PBEsol run on magnesium zirconium titanium oxide (MgZrTiO5) (Cmc2_1, No. 36), at 8 GPa finished: computed VBM–CBM gap = 3.4 eV
SCAN+rVV10 run on BAlAs2 (Pmm2, No. 25), +3% biaxial strain in the (001) plane finished: average volume per atom = 18 Å³ per atom
DSH run on MgHfO3 (R32) finished: computed smallest direct gap = 7.160 eV
LDA run on SnPbZn2SeTe3 (Pm, No. 6) finished: Hill-averaged shear modulus GH = 17.68 GPa, Young's modulus (Voigt–Reuss–Hill average) = 46.52 GPa, Poisson's ratio (Hill) = 0.316, vL (polycrystal) = 3.173 km s⁻¹, polycrystalline transverse sound velocity = 1.646 km s⁻¹
r2SCAN run on magnesium mercury oxide (Mg5HgO6) (C2/m, No. 12) finished: computed VBM–CBM gap = 2.1 eV
PBEsol run on BaMgPF (P4/nmm, No. 129) (remark: without LO-TO splitting) finished: highest optical phonon frequency at Γ = 370 cm-1
LDA run on rubidium sodium titanium telluride (Rb2Na2TiTe4) (C222, No. 21) (remark: doubtful: it includes the strain energy of another functional's geometry) finished: formation energy per atom = -0.9 eV atom⁻¹
PBEsol run on lithium bismuth fluoride (LiBiF4) (I4_1/amd, No. 141) (remark: without LO-TO splitting) finished: highest optical phonon frequency at Γ = 445 cm-1
TASK run on magnesium tungsten selenide (MgWSe4) (C2/c, No. 15) (remark: doubtful) finished: me* = 0.60 mₑ
AM05 run on Zr2TaSiC4 (P3m1) (remark: doubtful: it includes the strain energy of another functional's geometry) finished: formation energy per atom = 0.0 eV atom⁻¹
HSE06+D3(BJ) run on TiNbSe4 (P-3m1) finished: formation energy per atom = -1.1 eV atom⁻¹
LDA run on K4NiP2S8 (P-1) (remark: doubtful: it includes the strain energy of another functional's geometry) finished: formation energy per atom = -0.9 eV atom⁻¹